Computed values

CuGe2LaMn (space group I-4m2) by r2SCAN -> largest atomic moment 3.72 μB, magnetisation 0.49 T, size of the spin polarisation at Fermi level 34 %, lead of parallel spins over the best other order 71 meV per magnetic atom
TlCoCl4 (space group P1) by r²SCAN+U (remark: the magnetic order is undecided) -> largest atomic moment 2.57 μB, magnetisation 0.19 T, size of the spin polarisation at Fermi level 10 %, lead of parallel spins over the best other order 2 meV per magnetic atom
Ca5Mn4O10 (space group C2) by r²SCAN+U -> largest atomic moment 4.20 μB, magnetisation 0.00 T, lead of parallel spins over the best other order -6 meV per magnetic atom
AlMn2NaTe4 (space group I-42m) by r²SCAN+rVV10 -> largest atomic moment 4.36 μB, magnetisation 0.00 T, lead of parallel spins over the best other order -57.7 meV per magnetic atom
YCoH3 (space group Cmcm) by r2SCAN -> largest atomic moment 1.09 μB, magnetisation 0.00 T, lead of parallel spins over the best other order -121.1 meV per magnetic atom
BaCoMnOS2 (space group P21/m) by r2SCAN -> largest atomic moment 3.61 μB, magnetisation 0.00 T, lead of parallel spins over the best other order -197 meV per magnetic atom
Gd3LaMg2Ni3 (space group Amm2) by r2SCAN -> largest atomic moment 7.13 μB, magnetisation 0.42 T, size of the spin polarisation at Fermi level 0.0 %, lead of parallel spins over the best other order -6.6 meV per magnetic atom
As2Bi7Fe2Na8 (space group I4/mmm) by r2SCAN -> largest atomic moment 2.42 μB, magnetisation 0.00 T, size of the spin polarisation at Fermi level 0.0 %, lead of parallel spins over the best other order -73 meV per magnetic atom
Br3ClK2Ni (space group Immm) by r²SCAN+rVV10 -> largest atomic moment 1.49 μB, magnetisation 0.00 T, lead of parallel spins over the best other order -183 meV per magnetic atom
Ba2CuO6U (space group I4/m) by r²SCAN+U -> largest atomic moment 0.65 μB, magnetisation 0.00 T, lead of parallel spins over the best other order -2 meV per magnetic atom
Li5O3(O2)4 (space group Imm2) by r2SCAN (remark: the magnetic order is undecided) -> largest atomic moment 0.38 μB, magnetisation 0.38 T, size of the spin polarisation at Fermi level 100 %, lead of parallel spins over the best other order 3 meV per magnetic atom
CClCr2F (space group P3m1) by r²SCAN+rVV10 -> largest atomic moment 2.44 μB, magnetisation 0.00 T